| compound | system | functional | remark | result |
|---|---|---|---|---|
| bare amorphous InGaZnO4 | reaction AlMe2(OiPr) → AlMe(OiPr)* + Me* (dissociative adsorption), 1.16 nm² cell | transition-state theory on rev-vdW-DF2//r2SCAN+rVV10 | r2SCAN+rVV10 missed its lab check on barriers; a lower path may exist; one patch of a glass that a learned potential made | common logarithm of the rate coefficient in s⁻¹ for reaction from the adsorbed state at T = 100 °C 5.4; common logarithm of the rate coefficient in s⁻¹ for reaction from the adsorbed state at T = 200 °C 6.8; common logarithm of the rate coefficient in s⁻¹ for reaction from the adsorbed state at T = 300 °C 7.7; common logarithm of the rate coefficient in s⁻¹ for reaction from the adsorbed state at T = 400 °C 8.3 |
| Si(110), with one F on each top Si atom | etch step (*Si)SiF3 + Cl(g) → *Si• + SiClF3(g) (Cl• breaking the last Si-Si back bond; once the site has reacted with 2 F2), 1.25 nm² cell | transition-state theory on HSE06-D3(BJ)//r2SCAN+rVV10 with a CCSD(T) cluster correction | this method missed its lab check on barriers; a barrierless path may exist; semilocal DFT tends to lower or remove radicals' barriers | log10 of the unimolecular rate constant in s⁻¹ at 25 °C, adsorbed state to transition state 3.1 |
| β-Si3N4(0001) with 6.0 NH2 and 6.0 NH per nm² | reaction N-H* + Al(iBu)3 → N-Al(iBu)2* + isobutane (first ligand exchange), 1.50 nm² cell | transition-state theory on rev-vdW-DF2//r2SCAN+rVV10 | r2SCAN+rVV10 missed its lab check on barriers | common logarithm of the rate coefficient in s⁻¹ for reaction from the adsorbed state at T = 100 °C -2.8; common logarithm of the rate coefficient in s⁻¹ for reaction from the adsorbed state at T = 200 °C 0.5; common logarithm of the rate coefficient in s⁻¹ for reaction from the adsorbed state at T = 300 °C 2.6; common logarithm of the rate coefficient in s⁻¹ for reaction from the adsorbed state at T = 400 °C 4.1 |
| GaN(10-10) surface passivated with one fluorine atom on every top-layer gallium and one hydrogen atom on every top-layer nitrogen | etch step *Ga + *NH + HF(g) + NH3(g) → *Ga-F + *NH-H + NH3(g) (HF splitting its H-F bond over Ga and NH, with NH3 as the proton's relay), simulation cell of 0.99 nm² | transition-state theory on HSE06-D3(BJ)//r2SCAN+rVV10 | not checked against measurements; a barrierless path may exist; a higher saddle may lie on the way; the products lie above the transition state; the saddle covers only a later part of the step | log10 of the barrier-crossing rate constant in s⁻¹ from the path's initial state at 25 °C -11.5; log10 of the barrier-crossing rate constant in s⁻¹ from the path's initial state at 250 °C -1.2; log10 of the barrier-crossing rate constant in s⁻¹ from the path's initial state at 600 °C 4.3 |
| hydroxylated rutile SnO₂(110) with 4.7 terminal and 4.7 bridging OH groups per nm² | reaction O-InEt2* + H2O → O-InEt(OH)* + C2H6 (co-reactant's ligand exchange; following O-H* + InEt3 → O-InEt2* + C2H6; the grafted In is bonded to one O and one OH of the surface), A = 1.29 nm² per surface cell | transition-state theory on HSE06-D3(BJ)//r2SCAN+rVV10 | r2SCAN+rVV10 missed its lab check on barriers; a higher saddle may lie on the way; sensitive to the slab's thickness | log10 of the rate coefficient in s⁻¹ for crossing the barrier out of the adsorbed state at 300 °C 4.8; log10 of the rate coefficient in s⁻¹ for crossing the barrier out of the adsorbed state at 400 °C 6.0 |
| hydroxylated α-Al₂O₃(0001) surface (15.3 bridging OH nm⁻²) | reaction Co(CO)3(NO) → Co(CO)2(NO)* + CO (neutral ligand's displacement), A = 1.37 nm² per surface cell | transition-state theory on rev-vdW-DF2//r2SCAN+rVV10 | not checked against measurements | log10 of the rate coefficient in s⁻¹ for crossing the barrier out of the adsorbed state at 300 °C 2.0; log10 of the rate coefficient in s⁻¹ for crossing the barrier out of the adsorbed state at 400 °C 3.7 |
| otherwise H-terminated Ge(001)-(2×1) | reaction Br* + H* → HBr(g) (recombinative desorption) at facing atoms of two dimer rows (Ge-Br and Ge-H), A = 2.56 nm² per surface cell | transition-state theory on r2SCAN+rVV10 | this method missed its lab check on barriers; a spin crossing wasn't calculated; the products lie above the transition state | log10 of the rate constant in s⁻¹ at 300 °C -6.3; log10 of the rate constant in s⁻¹ at 400 °C -3.3; log10 of the rate constant in s⁻¹ at 500 °C -1.2 |
| α-cristobalite SiO2(101) with 4.9 single silanols per nm² | reaction O-Ge(OEt)3* + NH3 → O-Ge(NH2)(OEt)2* + EtOH (co-reactant's ligand exchange; following O-H* + Ge(OEt)4 → O-Ge(OEt)3* + EtOH; the grafted Ge is bonded to one O of the surface), 1.63 nm² cell | transition-state theory on RPBE//r2SCAN+rVV10 | r2SCAN+rVV10 missed its lab check on barriers; a higher saddle may lie on the way | common logarithm of the rate coefficient in s⁻¹ for reaction from the adsorbed state at T = 300 °C 2.8; common logarithm of the rate coefficient in s⁻¹ for reaction from the adsorbed state at T = 400 °C 4.0 |
| otherwise clean (2×1)-Si(001) with a lone P atom right below the active site | reaction SiH2Cl* → SiHCl* + H* (decomposition of an adsorbed fragment; the group's H moves to a surface Si atom that is three or more bonds from its site, and its Si atom bonds to a surface Si atom that is two bonds from its site) at the two atoms of one dimer (Si-SiH2Cl and Si-Cl), A = 2.36 nm² per surface cell | transition-state theory on rev-vdW-DF2//r2SCAN+rVV10 | r2SCAN+rVV10 missed its lab check on barriers; a bare dimer is flat rather than buckled in some state; a spin crossing wasn't calculated; its electronic state is in doubt; the reference surface relaxed to a lower form | log10 of the rate constant in s⁻¹ at 400 °C 5.9 |
| otherwise clean Si(001)-2×1 with one C atom replacing the atom at the nearest equivalent top site not bonded to the site | reaction SiH2Cl* → SiHCl* + H* (decomposition of an adsorbed fragment; the group's H moves to a surface Si atom that is three or more bonds from its site, and its Si atom bonds to a surface C atom that is two bonds from its site) at the two atoms of one dimer (Si-SiH2Cl and Si-Cl), A = 2.36 nm² per surface cell | transition-state theory on r2SCAN+rVV10 | this method missed its lab check on barriers; a lower path may exist; the reference surface relaxed to a lower form | log10 of the rate constant in s⁻¹ at 400 °C 1.6 |
| amorphous Si₂N₂O with NH₂, OH and NH surface densities of 1.7, 3.4 and 3.4 nm⁻², respectively | etch step (*NH)2(*O)Si(OH) + H2O(g) + H2O(g) → (*NH)2Si(OH)2 + *OH + H2O(g) (H2O breaking the Si-O back bond, with a second H2O as the proton's relay), site: Si, initial bonds: O 1.62 Å, O 1.66 Å, N 1.70 Å, N 1.73 Å, bond broken: 1.66 Å, cell area: 1.18 nm² | transition-state theory on RPBE//r2SCAN+rVV10 | r2SCAN+rVV10 missed its lab check on barriers; its edge-sharing tetrahedra may be unusually reactive; one patch of a glass that a learned potential made; one site of one small amorphous model; the surface is metastable, as it has a lower form | common logarithm of the rate coefficient in s⁻¹ for crossing the barrier from the adsorbed state at 25 °C -31.2; common logarithm of the rate coefficient in s⁻¹ for crossing the barrier from the adsorbed state at 250 °C -12.8; common logarithm of the rate coefficient in s⁻¹ for crossing the barrier from the adsorbed state at 600 °C -3.1 |
| otherwise clean GaAs(111)A-2×2 | reaction C2H5* + H* → C2H6(g) (recombinative desorption) at two bonded surface atoms (Ga-C2H5 and As-H), A = 1.66 nm² per surface cell | transition-state theory on ωB97M-V//r2SCAN+rVV10 | r2SCAN+rVV10 missed its lab check on barriers; a higher saddle may lie on the way | log10 of the rate constant in s⁻¹ at 400 °C 0.8; log10 of the rate constant in s⁻¹ at 550 °C 3.1; log10 of the rate constant in s⁻¹ at 700 °C 4.6 |